Within HSE06, MgSnAsP in I2_12_12_1 is found to have a theoretical minimum vertical gap between the valence and conduction bands of 1.66 eV.

Within HSE06, aluminum antimonide (AlSb) in F-43m is found to have a theoretical minimum vertical gap between the valence and conduction bands of 2.25 eV, a D_calc of 4.20 g/cc and an energy above the convex hull of competing phases of -289 meV atom⁻¹. Experiment gives AlSb (F-43m) a smallest direct gap of 2.2 eV and a density of 4218 kg/m³ (298 K).

Within HSE06+D3, Mg2GeS3 in P-3m1 is found to have a theoretical minimum vertical gap between the valence and conduction bands of 2.13 eV, a D_calc of 3.41 g/cc and an energy above the convex hull of competing phases of 90 meV atom⁻¹.

Mg2ZnSb2 in P3m1 was studied in HSE06, where its theoretical minimum vertical gap between the valence and conduction bands equals 1.27 eV.

Cs2KBi in P63/mmc was studied in HSE06+D3, where its theoretical minimum vertical gap between the valence and conduction bands equals 0.73 eV, its D_calc equals 4.38 g/cc and its energy above the convex hull of competing phases equals 29 meV atom⁻¹.

CuMg2AlTe4 in I-42m was studied in HSE06, where its theoretical minimum vertical gap between the valence and conduction bands equals 2.53 eV, its theoretical energy gap including spin-orbit interaction equals 2.31 eV, its D_calc equals 4.40 g/cc and its energy above the convex hull of competing phases equals 19 meV atom⁻¹.

MgAl2Se4 in R-3m was studied in HSE06, where its theoretical minimum vertical gap between the valence and conduction bands equals 2.05 eV.

LiMgTa2HO4 in P-6c2 was studied in HSE06, where its theoretical minimum vertical gap between the valence and conduction bands equals 2.74 eV.

ordered CdSb0.25P0.75 in Pc was studied in HSE06, where its theoretical minimum vertical gap between the valence and conduction bands equals 1.10 eV.

Within r2SCAN+rVV10, LiGaAlSnSb in R3m is found to have a theoretical minimum vertical gap between the valence and conduction bands of 0.59 eV.

ZnBe2Te3 in P3m1 was studied in HSE06, where its theoretical minimum vertical gap between the valence and conduction bands equals 3.33 eV.

BeW3O7 in P6_3 was studied in r2SCANh, where its theoretical minimum vertical gap between the valence and conduction bands equals 1.58 eV, its theoretical energy gap including spin-orbit interaction equals 1.44 eV and its D_calc equals 9.97 g/cc.

Within HSE06, CsTlCdTe3 in Cc is found to have a theoretical minimum vertical gap between the valence and conduction bands of 1.34 eV.

Within HSE06, Li6Zn3Ge3O4N4F4 in I-4 is found to have a theoretical minimum vertical gap between the valence and conduction bands of 4.06 eV, a D_calc of 4.20 g/cc and an energy above the convex hull of competing phases of 24 meV atom⁻¹.

Within HSE06, SnGe2O6 in P42/mnm is found to have a theoretical minimum vertical gap between the valence and conduction bands of 3.30 eV, a D_calc of 6.54 g/cc and an energy above the convex hull of competing phases of 36 meV atom⁻¹.

vanadium dioxide (VO2) in I4/m was studied in r2SCAN, where its theoretical minimum vertical gap between the valence and conduction bands equals 0.49 eV.

Within HSE06, K3AlO3 in C2/m is found to have a theoretical minimum vertical gap between the valence and conduction bands of 4.62 eV.

GaSe3 in P-1 was studied in HSE06, where its theoretical minimum vertical gap between the valence and conduction bands equals 2.76 eV, its D_calc equals 3.87 g/cc and its energy above the convex hull of competing phases equals 25 meV atom⁻¹.

Within HSE06, rock-salt calcium telluride in Fm-3m is found to have a theoretical minimum vertical gap between the valence and conduction bands of 3.54 eV.

Within HSE06, MgNb3O8 in P1 is found to have a theoretical minimum vertical gap between the valence and conduction bands of 1.15 eV.

Within r2SCAN, Be5O5H in Cm is found to have a theoretical minimum vertical gap between the valence and conduction bands of 7.33 eV.

TlAlTe2 in I4/mcm was studied in HSE06, where its theoretical minimum vertical gap between the valence and conduction bands equals 1.10 eV.

Within HSE06, BiScS3 in P2_1/m is found to have a theoretical minimum vertical gap between the valence and conduction bands of 2.42 eV.

Within HSE06, PbBi4Mg2Ti3O15 in R3c is found to have a theoretical minimum vertical gap between the valence and conduction bands of 4.13 eV, a theoretical energy gap including spin-orbit interaction of 3.75 eV, a D_calc of 7.77 g/cc and an energy above the convex hull of competing phases of 30 meV atom⁻¹.